Simulation summary

monoclinic InAlGa2PSb3 (Cm) | PET-OMat-S (machine-learned potential) | incompressibility: 48 GPa
orthorhombic ZrTi3N4O2 (Amm2) | MACE-MPA-0 (machine-learned potential) | incompressibility: 143 GPa
monoclinic SrZrP2O8 (C2/m) | DFT (PBEsol) | incompressibility: 63 GPa
triclinic Al4S2Te3Se (P1) | DFT (PBEsol) | incompressibility: 26 GPa
Sc4PtAg3 (P4/mmm) | DFT (PBEsol) | incompressibility: 103 GPa
In3NPSb (P3m1) | DFT (PBEsol) | incompressibility: 62 GPa
CdGaSbS (R3m) | PET-MAD-S 1.6 (machine-learned potential) | incompressibility: 51 GPa
monoclinic CdHg2ZnTeS3 (Cm) | DFT (PBEsol) | incompressibility: 56 GPa